First-principles data

| Crystal | Symmetry | Case | Method | Result |
|---|---|---|---|---|
| HfGa2-type TiAl2 | - | tungsten-for-titanium substitution (W_Ti), 1-in-8 replacement | rev-vdW-DF2 | density of states within about 0.4 eV of the Fermi level 0.495 states/eV per atom |
| Sc2FePt | Fm-3m | neutral Fe vacancy, 32-atom cell | DFT-HSE06 | density of states within about 0.4 eV of the Fermi level 0.587 states/eV per atom; spin polarisation near the Fermi level -36.53 %; largest spin moment on one atom 1.928 μB |
| BaSr3Zn2 | P4mm | La substituting for Sr (13-fold site), 1 in 12 | MS-B86bl | density of states within about 0.4 eV of the Fermi level 0.895 states/eV per atom |
| CoFe | No. 99 | copper-for-cobalt substitution (Cu_Co) (site 3 of 4), 1-in-16 replacement | DFT-PBEsol | density of states within about 0.4 eV of the Fermi level 0.832 states/eV per atom; spin polarisation near the Fermi level -54.46 %; net spin moment of the cell 68.31 μB; largest spin moment on one atom 2.740 μB |
| pyrite-type RuO2 | - | - | DFT-r2SCAN | density of states within about 0.4 eV of the Fermi level 0.517 states/eV per atom |
| Fe13Ge3 | No. 221 | cadmium-for-germanium substitution (Cd_Ge), 1-in-6 replacement | DFT-r2SCAN | density of states within about 0.4 eV of the Fermi level 0.606 states/eV per atom; spin polarisation near the Fermi level -42.70 %; net spin moment of the cell 67.69 μB; largest spin moment on one atom 2.861 μB |
| HfRuGa5 | No. 123 | - | DFT (LDA) | density of states within about 0.4 eV of the Fermi level 0.362 states/eV per atom |
| CaLa2Cu3 | No. 123 | - | DFT-PBEsol | density of states within about 0.4 eV of the Fermi level 0.855 states/eV per atom |
| YbNi4B | No. 191 | - | HSEsol | density of states within about 0.4 eV of the Fermi level 0.618 states/eV per atom |
| Sc4RhPdGa2 | R-3m | - | r2SCAN+SOC | density of states within about 0.4 eV of the Fermi level 0.569 states/eV per atom |
| ScTi3In3 | No. 176 | - | DFT-PBEsol | density of states within about 0.4 eV of the Fermi level 1.023 states/eV per atom |
| YScPd | P31m | Ta substituting for Sc, 1 in 9 | HISS | density of states within about 0.4 eV of the Fermi level 0.723 states/eV per atom |
| Fe7PtNi6 | No. 123 | cobalt-for-iron substitution (Co_Fe) (site 1 of 4), 7.14% Co doping | optPBE-vdW | density of states within about 0.4 eV of the Fermi level 0.827 states/eV per atom; spin polarisation near the Fermi level -36.60 %; net spin moment of the cell 43.77 μB; largest spin moment on one atom 2.740 μB |
| ScNiLiAl | No. 44 | - | DFT-r2SCAN | density of states within about 0.4 eV of the Fermi level 0.723 states/eV per atom; shear modulus (Hill average) 53.27 GPa; Young's modulus (Hill average) 134.5 GPa; Poisson's ratio (Hill average) 0.263; longitudinal speed of sound in a polycrystal 6.492 km/s; transverse speed of sound in a polycrystal 3.683 km/s |
| InGa3N2As2 | Pm | neutral As-on-N antisite (next to 3 Ga and 1 In), 32-atom cell | r2SCAN+SOC | density of states within about 0.4 eV of the Fermi level 0.064 states/eV per atom |
| La6Sn2NO | Fm-3m | F substituting for O, 1 in 4 | SOGGA | density of states within about 0.4 eV of the Fermi level 0.829 states/eV per atom |
| Pd5Au2Cu | Pbam | neutral Pd vacancy (site 3 of 3), 32-atom cell | DFT-HSE06 | density of states within about 0.4 eV of the Fermi level 0.565 states/eV per atom |
| Hf4ZrSe5Te5 | No. 156 | neutral hafnium-site vacancy (V_Hf) (site 2 of 4), 45 atoms per supercell | rev-vdW-DF2 | density of states within about 0.4 eV of the Fermi level 0.261 states/eV per atom |
| V5Cu | No. 10 | - | DFT-r2SCAN | density of states within about 0.4 eV of the Fermi level 1.136 states/eV per atom; shear modulus (Hill average) 54.31 GPa; Young's modulus (Hill average) 148.6 GPa; Poisson's ratio (Hill average) 0.368; longitudinal speed of sound in a polycrystal 6.182 km/s; transverse speed of sound in a polycrystal 2.826 km/s |
| Ti6GeSi2 | No. 157 | magnesium-for-titanium substitution (Mg_Ti) (11-fold site), 1-in-18 replacement | r2SCAN+rVV10 | density of states within about 0.4 eV of the Fermi level 0.663 states/eV per atom |
| YNiP | P63/mmc | - | DFT-PBEsol | density of states within about 0.4 eV of the Fermi level 0.474 states/eV per atom |
| Mn2CoGa | No. 216 | - | AM05 | density of states within about 0.4 eV of the Fermi level 1.067 states/eV per atom; spin polarisation near the Fermi level -27.38 %; largest spin moment on one atom 3.122 μB |
| Ti4Ni4Ge3Si | No. 6 | gold-for-nickel substitution (Au_Ni) (site 1 of 4), 1-in-8 replacement | DFT-PBEsol | density of states within about 0.4 eV of the Fermi level 0.571 states/eV per atom |
| FeIr3 | Pm-3m | Mo substituting for Fe, 25% Mo | AM05 | density of states within about 0.4 eV of the Fermi level 1.018 states/eV per atom; spin polarisation near the Fermi level 9.75 %; net spin moment of the cell 9.698 μB; largest spin moment on one atom 2.693 μB |
| V8Ru | No. 139 | niobium-for-vanadium substitution (Nb_V) (next to 2 Ru and 6 V), 1-in-24 replacement | r2SCAN+rVV10 | density of states within about 0.4 eV of the Fermi level 1.154 states/eV per atom |
| SnGe3C6 | No. 160 | - | SG4 | density of states within about 0.4 eV of the Fermi level 0.166 states/eV per atom |
| ScAl2B6 | No. 191 | neutral boron-site vacancy (V_B), 54 atoms per supercell | HLE17 | density of states within about 0.4 eV of the Fermi level 0.192 states/eV per atom |
| NbSnS3Se | No. 156 | - | r2SCAN-L | density of states within about 0.4 eV of the Fermi level 0.351 states/eV per atom |
| Ru20CuRh11Pt8 | No. 156 | - | DFT-r2SCAN | density of states within about 0.4 eV of the Fermi level 1.122 states/eV per atom |
| Mn3Fe4Pd3Ni4 | No. 99 | copper-for-nickel substitution (Cu_Ni) (site 4 of 4), 12.5% Cu doping | DFT-r2SCAN | density of states within about 0.4 eV of the Fermi level 0.676 states/eV per atom; spin polarisation near the Fermi level -60.88 %; net spin moment of the cell 55.88 μB; largest spin moment on one atom 4.136 μB |
| MgTaNi2 | P4/mmm | Ti substituting for Ta, 1 in 8 | HSE12 | density of states within about 0.4 eV of the Fermi level 0.304 states/eV per atom |
| La8SbP3Te4 | No. 166 | - | vdW-DF | density of states within about 0.4 eV of the Fermi level 0.453 states/eV per atom |